First-principles data

## PdPtCo₂ (space group P4/nmm, No. 129)
HISS results
calculated electronic band gap: 0.0 eV

## B3 BeSe
LDA results
calculated electronic band gap: 3.7 eV
expt.: band gap = 4.2 eV

## ZnPb₃S₃Se (space group R3m, No. 160)
HSE results
calculated electronic band gap: 0.4 eV

## Ag2CuSn2 (space group I4mm)
HSE results
calculated electronic band gap: 0.0 eV

## ZnPbSrSb₂ (space group Cmc2₁, No. 36)
HSE results
calculated electronic band gap: 0.0 eV

## C₄Br₂F₆Te (space group C2/c, No. 15), pressure: 1.5 GPa
HSE06+D3 results
calculated electronic band gap: 3.5 eV

## Bi₈O₈Te₃S (space group P4/mmm, No. 123)
r²SCAN results
remark: doubtful: the gap is so narrow that the bands may be crossed or inverted
calculated electronic band gap: 0.1 eV

## AuNaTe (space group P6₃/mmc, No. 194)
GGA-PBEsol results
calculated electronic band gap: 0.0 eV

## MoBaSe₃ (space group P6₃/mmc, No. 194), pressure: 2 GPa
PBEsol+DMFT results
calculated electronic band gap: 0.0 eV

## HgPb₄S₃Se₂ (space group I4mm, No. 107)
HSE results
calculated electronic band gap: 0.0 eV

## Ni₂CoHf₃Si₃ (space group P3m1, No. 156), uniaxial [0001] strain of +4.5%
MS1 results
calculated electronic band gap: 0.0 eV

## Rb₆O₂ClBr (space group Cmmm, No. 65), at the lattice parameters of K₆O₂ClBr
GGA-PBEsol results
calculated electronic band gap: 0.7 eV

## Cu₆MnCr (space group P4/mmm, No. 123)
GAM results
remark: not the ground state
calculated electronic band gap: 0.0 eV

## monoclinic NbAlO₄ (space group C2/m, No. 12), uniaxial [010] strain of -0.8%
PBE0@PBE results
calculated electronic band gap: 6.3 eV

## TeSe2 (space group R-3m)
r2SCAN+D3(BJ) results
calculated electronic band gap: 0.2 eV

## TaFeBa₂O₆ (space group P4/mmm, No. 123), +1.6% biaxial strain parallel to (001), zero out-of-plane strain
r²SCAN results
remark: not the ground state
calculated electronic band gap: 0.0 eV

## Ir3Co4 (space group R3m), +2% uniaxial strain along [1-100]
HSE results
calculated electronic band gap: 0.0 eV

## H₂TeAsF₅ (space group P2₁, No. 4)
GW (G0W0 from PBE) results
remark: doubtful: the cells may differ in a second way, such as a distortion that only some of them made, so their differences needn't come from the stated change
calculated electronic band gap: 6.1 eV

## FeNi7B4 (space group Cmm2), +1.5% shear strain between [001] and [010]
GGA-PBEsol results
calculated electronic band gap: 0.0 eV

## Pb₃MgS₂SeTe (space group I4mm, No. 107), uniaxial [110] strain of +1.6%
r2SCAN0 results
calculated electronic band gap: 2.0 eV

## Ti6VAl5 (space group P2/m)
WC results
calculated electronic band gap: 0.0 eV

## Ag5Au2 (space group I4/mmm), -2% biaxial strain in the (100) plane
r²SCAN results
calculated electronic band gap: 0.0 eV

## Sr₆AsP₂At₃ (space group C2/m, No. 12), uniaxial [100] strain of -1%
r²SCAN results
calculated electronic band gap: 1.9 eV

## PtCa₂O₄ (space group Cmmm, No. 65), pressure: 12 GPa
DD-PBE0 results
calculated electronic band gap: 3.7 eV